Computed values

RPBE//rev-vdW-DF2 predicts that CHC(O)CO on Cu(111) (remark: the same calculation in rev-vdW-DF2 missed its lab check) has a ΔE_form with CH4, H2O and H2 gases as the energy reference of 7.40 eV.
DD-PBE0 predicts that nitrogen substituting for oxygen in amorphous indium gallium zinc oxide (In:Ga:Zn = 3:2:1) (where the host O had bonds of 2.01 Å to Zn and 2.04 and 2.10 Å to In, Fermi level at the bottom of the conduction band, with respect to 1/2 N2 and 1/2 O2) (remark: a learned potential made the glass; not checked against measurements, and a related check on crystals missed; a single hole may be bound too weakly; one site in one model) has a formation energy at charge 0 of 4.57 eV.
HSE06 gives an O vacancy near the interface of amorphous Al2O3 on amorphous In3GaZn2O8 (0.4 Å into the amorphous Al2O3 from interface 1, at a site bonded to 3 Al, Fermi level at the VBM of amorphous In3GaZn2O8, against O2 molecules) (remark: one site in one model; not checked against measurements) a formation energy of the defect with charge q = +1 of 3.19 eV and a formation energy of the defect with charge q = 0 of 6.01 eV.
RPBE//rev-vdW-DF2 predicts that Al(N(CH3)2) adsorbed on W(110) (remark: the same calculation in rev-vdW-DF2 missed its lab check) has a ΔEf [Al(s), CH4(g), NH3(g), H2(g) reference] of 1.34 eV.
HSE06 gives oxygen vacancy (V_O) in amorphous InGaZnO4 quenched at 3 K/ps (mean over 5 sites with 2 In + 1 Ga + 1 Zn around the O site, Fermi level at the conduction band minimum, against ½O2) (remark: a learned potential made the glass; not checked against measurements) a formation energy at charge +2 of 3.43 eV.
RPBE//rev-vdW-DF2 gives Ni(tmeda)(CH3)Cl adsorbed on Al/Ni-terminated NiAl(110) (tmeda: tetramethylethylenediamine) (remark: the same calculation in rev-vdW-DF2 missed its lab check; a bond is so stretched that an adsorbate may be little more than its pieces) a formation energy relative to Ni(s), CH4(g), NH3(g), HCl(g) and H2(g) of 8.38 eV.
DD-PBE0 predicts that amorphous indium gallium oxide (In:Ga = 1:1 in atomic ratio) with interstitial oxygen (at a site where it rests at charge 0 as a peroxide ion, with O bonded to In at 2.24 Å, In at 2.39 Å, In at 2.63 Å, and O bonded to In at 2.13 Å, In at 2.17 Å, Ga at 2.34 Å, Fermi level at the conduction band minimum, against ½O2) (remark: a learned potential made the glass; not checked against measurements, and a related check on crystals missed; a single hole may be bound too weakly; one site in one model; a lower form of another sort isn't counted) has a formation energy at charge -1 of 0.05 eV.
optB88-vdW//rev-vdW-DF2 gives cyclic surface species [C(C(C)(CH2))CCC(CH2)CHCH] on Ru(10-15) (remark: the same calculation in rev-vdW-DF2 missed its lab check) a formation energy (reference species: CH4(g), H2(g)) of 8.39 eV.
r²SCAN+rVV10//rev-vdW-DF2 predicts that CHC(C)OH adsorbed on Ir(211) (remark: the same calculation in rev-vdW-DF2 missed its lab check) has a ΔE_form with CH4, H2O and H2 gases as the energy reference of 2.58 eV.
optB88-vdW//rev-vdW-DF2 predicts that CH3NCH adsorbed on the Si-terminated Mo5Si3(110) surface (remark: the same calculation in rev-vdW-DF2 missed its lab check) has a ΔE_form with CH4, NH3 and H2 gases as the energy reference of 1.45 eV.
HISS gives interstitial H near the SiO2/Si(110) interface (1.5 Å into the Si from interface 1, bonded to 2 Si at charge +1, bonded to 1 Si at charge -1, Fermi level at the VBM of Si, against H2 molecules) (remark: one site in one model; not checked against measurements) a formation energy of the defect with charge q = +1 of 0.15 eV and a formation energy of the defect with charge q = 0 of 1.67 eV.
HSE06 (relaxed in HSE06) predicts that interstitial O in amorphous Ga-Zn oxide (Ga:Zn = 2:1) (at a site where it rests at charge 0 as a peroxide ion, with O bonded to Ga at 1.89 Å, Zn at 2.22 Å, and O bonded to Ga at 1.86 Å, Zn at 2.05 Å, Fermi level at the conduction band minimum, against ½O2) (remark: a learned potential made the glass; not checked against measurements, and a related check on crystals missed; one site in one model) has a formation energy at charge 0 of 1.08 eV, a formation energy at charge -1 of -0.29 eV and a formation energy at charge -2 of -2.28 eV.
r²SCAN+rVV10//rev-vdW-DF2 gives MoO(CH3)Cl on Mo(110) (remark: the same calculation in rev-vdW-DF2 missed its lab check; some starts fell apart, so it may be short-lived) a formation energy relative to Mo(s), CH4(g), HCl(g), H2O(g) and H2(g) of -2.36 eV.
HSE06 gives an interstitial O2 molecule in amorphous In-Ga-Zn oxide (In:Ga:Zn = 3:1:1) (at a site beside a void where it rests at charge 0 as a triplet O2 molecule, with O bonded to no metal, and O bonded to no metal, Fermi level at the conduction band minimum, against O2 gas) (remark: a learned potential made the glass; not checked against measurements, and a related check on crystals missed; without dispersion; one site in one model) a formation energy at charge 0 of 0.90 eV, a formation energy at charge -1 of 1.09 eV and a formation energy at charge -2 of 0.92 eV.
optB88-vdW//rev-vdW-DF2 predicts that PF2(ads) on IrAl(110) with Al/Ir termination (remark: the same calculation in rev-vdW-DF2 missed its lab check) has a ΔE_form with HF, PH3 and H2 gases as the energy reference of -2.84 eV.
HSE06 gives O vacancy near the amorphous HfO2/amorphous InGaZnO4 interface (layer: amorphous HfO2, distance from interface 2: 1.8 Å, bonded atoms: 3 Hf, Fermi level: VBM of a-InGaZnO4, reference: O2 molecules) (remark: one site in one model; the carrier is trapped on other atoms nearby; not converged with the cell's size; not checked against measurements) a formation energy of the defect with charge q = 0 of 4.70 eV.
HSE06 (relaxed in HSE06) gives amorphous indium zinc oxide (In:Zn = 5:1 in atomic ratio) with interstitial chlorine (relative to ½Cl2 with EF at the conduction band minimum, for a site whose q = -1 configuration is chloride, Cl bridging two In atoms at 2.45 and 2.56 Å) (remark: a learned potential made the glass; not checked against measurements; one site in one model) a formation energy at charge -1 of -0.30 eV.
rev-vdW-DF2 gives COH/IrSi(011), Si-terminated, axes b < a < c (remark: this method missed its lab check) a ΔE_form with CH4, H2O and H2 gases as the energy reference of 1.91 eV.
HSE06 (relaxed in HSE06) predicts that F on O's site in amorphous In-Zn oxide (In:Zn = 1:5) (at an O site originally bonded to Zn at 1.98 Å, Zn at 2.01 Å, In at 2.16 Å, In at 2.23 Å, Fermi level at the conduction band minimum, against ½F2 and ½O2) (remark: a learned potential made the glass; not checked against measurements; one site in one model; in a larger cell the conduction band may take its electrons) has a formation energy at charge -1 of 0.75 eV.
RPBE//rev-vdW-DF2 gives Rh(cyclo[CCHCHCHCH]) adsorbed at the (111) face of Rh (remark: the same calculation in rev-vdW-DF2 missed its lab check) a formation energy referenced to solid Rh and gas-phase CH4 and H2 of 7.24 eV.
RPBE//rev-vdW-DF2 gives atomic C adsorbed on Ni/Si-terminated NiSi(111) (remark: the same calculation in rev-vdW-DF2 missed its lab check; the surface itself rearranges) a formation energy (reference species: CH4(g), H2(g)) of 2.26 eV.
HSE06 predicts that O vacancy near the amorphous Al2O3/amorphous InGa3Zn2O8 interface (with the Fermi level at the a-InGa3Zn2O8 VBM and O2 molecules as reference state, 1.9 Å into a-Al2O3 from interface 1, bonds to 2 aluminum and 1 gallium) (remark: one site in one model; a nearby site is lower; a lower state of another sort isn't counted; a lower structure may be missing; not checked against measurements) has a formation energy of the defect with charge q = +2 of -1.35 eV.
rev-vdW-DF2 gives AlH(N(CH3)3) adsorbed on Al/Sc-terminated Al3Sc(111) (remark: this method missed its lab check) a ΔEf [Al(s), CH4(g), NH3(g), H2(g) reference] of 1.47 eV.
HISS gives interstitial H atom in the vicinity of the a-HfO2/a-Al2O3 interface (depth of 1.9 Å in amorphous Al2O3 from interface 2, 1 O neighbor(s) in charge state +1, 2 Hf neighbor(s) in charge state -1, EF = E_VBM of a-HfO2, referenced to molecular H2) (remark: one site in one model; the H stays a proton, with its electrons on the stack's own atoms; not checked against measurements) a formation energy of the defect with charge q = 0 of 1.81 eV.
HISS predicts that interstitial F in amorphous In-Ga-Zn oxide (In:Ga:Zn = 2:3:1) (at a site where it rests at charge -1 as a fluoride ion, with F bonded to Ga at 2.08 Å, In at 2.12 Å, Fermi level at the conduction band minimum, against ½F2) (remark: a learned potential made the glass; not checked against measurements; one site in one model) has a formation energy at charge -1 of -4.20 eV.
optB88-vdW//rev-vdW-DF2 predicts that CH3N(C)CH2CN(CH2)CH3 adsorbed on Ni(111) (remark: the same calculation in rev-vdW-DF2 missed its lab check) has a ΔE_form with CH4, NH3 and H2 gases as the energy reference of 6.29 eV.
optB88-vdW//rev-vdW-DF2 gives star-C4 adsorbed on Ni-terminated δ-Ni2Si(100) (axes b < a < c) (star-C4: three bare carbon atoms around a fourth) (remark: the same calculation in rev-vdW-DF2 missed its lab check; the surface itself rearranges) a formation energy (reference species: CH4(g), H2(g)) of 8.90 eV.
DD-PBE0 gives O_i in a-In-Ga-Zn-O (In:Ga:Zn = 2:1:3) (at a site where it rests at charge 0 as a peroxide ion, with O bonded to In at 2.16 Å, In at 2.25 Å, In at 2.29 Å, and O bonded to Zn at 2.07 Å, Zn at 2.10 Å, Fermi level at the conduction band minimum, against ½O2) (remark: a learned potential made the glass; not checked against measurements, and a related check on crystals missed; a single hole may be bound too weakly; one site in one model; a lower form of another sort isn't counted) a formation energy at charge -1 of 0.34 eV.
HISS gives an H atom in an interstitial position near the boundary between orthorhombic HfO2(100) and amorphous SiO2 (0.8 Å into the amorphous SiO2 from interface 2, bonded to 1 O at charge +1, bonded to 2 Hf at charge -1, Fermi level at the VBM of orthorhombic HfO2, against H2 molecules) (remark: one site in one model; the H stays a proton, with its electrons on the stack's own atoms; not checked against measurements) a formation energy of the defect with charge q = 0 of 2.33 eV.
optB88-vdW//rev-vdW-DF2 predicts that PH on Pt(111) (remark: the same calculation in rev-vdW-DF2 missed its lab check) has a formation energy (reference species: PH3(g), H2(g)) of -2.20 eV.
HISS gives an interstitial H2 molecule in amorphous In-Ga-Zn oxide (In:Ga:Zn = 4:2:3) (mean over sites beside voids, Fermi level at the conduction band minimum, against H2 gas) (remark: a learned potential made the glass; not checked against measurements) an energy of formation at charge 0 with H2 remaining intact of 0.23 eV.
rev-vdW-DF2 predicts that MoO(H2O)(NH2) adsorbed on Mo/N-terminated β-Mo2N(001) (remark: this method missed its lab check) has a ΔEf [Mo(s), NH3(g), H2O(g), H2(g) reference] of -2.62 eV.